- NH₃* → NH₂* + H* on Mo(110) precovered with 1.7 (CH₃)₃CN/nm², A = 1.75 nm²: harmonic transition-state theory on r2SCAN+rVV10//rev-vdW-DF2 (remark: the same calculation in rev-vdW-DF2 missed its lab check on clean surfaces' barriers; any barrier to entering the layer is left out) log10 of the reactive uptake coefficient at 300 °C, excluding site blocking by the layer 0.0